Task: estimate the r2SCAN+rVV10 result for a shorted capacitor of tetragonal (P4mm) PbTiO3 (001) between Pt(001) electrodes (17 cation planes thick, ending in TiO2, fcc Pt strained to fit the film, abrupt single-domain model, with Zr in place of all the outermost cations at its top interface, polarized toward the top interface) (remark: not checked against measurements; a band edge is near the Fermi level in r2SCAN+rVV10, so carriers may spill into the film).
Answer: out-of-plane polarisation at the film centre normalised to the bulk value 109 %

Q: What does DFT-r2SCAN give for the fcc Rh(001) / 6.9 N atoms per nm² / fcc Rh(001) junction (listed from the bottom up, close-packed rows parallel) (remark: an idealized interface)?
A: The net areal charge of the N from Bader (QTAIM) partitioning is -5.5 e/nm².

Task: estimate the CCSD(T)//PBE0-D3(BJ) result for the gas-phase reaction TiCl4 → TiCl3 + Cl.
Answer: reaction enthalpy at 298 K 374.2 kJ mol⁻¹

Task: estimate the transition-state theory on rev-vdW-DF2//r2SCAN+rVV10 result for the reaction O-H* + SiH3(NSi2H6) → O-SiH3* + disilazane (first ligand exchange) on α-cristobalite SiO2(101) with 4.9 single silanols per nm² (1.63 nm² cell) (remark: r2SCAN+rVV10 missed its lab check on barriers).
Answer: log rate (base 10, s⁻¹ per free site) with the gas at 1 Torr as the initial state, at 100 °C -4.1, log rate (base 10, s⁻¹ per free site) with the gas at 1 Torr as the initial state, at 200 °C -3.3, log rate (base 10, s⁻¹ per free site) with the gas at 1 Torr as the initial state, at 300 °C -2.8, log rate (base 10, s⁻¹ per free site) with the gas at 1 Torr as the initial state, at 400 °C -2.4, log k (base 10, s⁻¹) referenced to the adsorbed state, T = 100 °C 1.6 and log k (base 10, s⁻¹) referenced to the adsorbed state, T = 200 °C 3.6

Q: What does DFT-r2SCAN give for Si-substituted R3m InGaZnO4 (In-site fraction 6.25%, dopant density 7.7×10²⁰ cm⁻³) (crystal with Ga and Zn in separate layers, periodic array of neutral dopants, at the undoped r2SCAN lattice, no spin-orbit coupling) (remark: not checked against measurements)?
A: The band velocity renormalization v/v_undoped at the Fermi surface (corrected for Brillouin-zone folding) is 0.99, the band-unfolding weight on the Fermi surface is 98 %, the Si-derived fraction of the band at the Fermi level EF is 0.7 % and the projected weight of the undoped band on the atom to be replaced, at the Fermi surface is 1.8 %.

Q: What does B2GP-PLYP-D3(BJ)//ωB97X-D3(BJ) give for the gas-phase electron-impact dissociative ionization ReBr2 + e⁻ → Br⁺ + ReBr + 2e⁻ (remark: not checked against measurements; a ground state's spin is unsure)?
A: The thermodynamic threshold energy at 0 K is 15.84 eV.

Task: estimate the HSE06-D3(BJ)//r2SCAN+rVV10 result for the reaction HfI4 → HfI3* + I* on amorphous Ta2O5 surface bearing 4.7 OH groups per nm² (1.27 nm² cell) (remark: not checked against measurements; one patch of a glass that a learned potential made; the slab has a lower form).
Answer: energy change from isolated reactants to adsorbed products, surface annealed -2.62 eV

Task: estimate the r2SCAN+rVV10 result for SiH3(NMe2) adsorbed on TiN(111), with a full layer of O in the places of the next N (coverage 1.08 per nm², intact) (remark: an idealized termination; a bond of the surface opens).
Answer: shortest N(adsorbate)-Ti(surface) bond length 2.12 Å, largest Si-N bond length change upon adsorption 0.091 Å, largest C-N bond length change upon adsorption 0.040 Å and largest Si-H bond length change upon adsorption -0.010 Å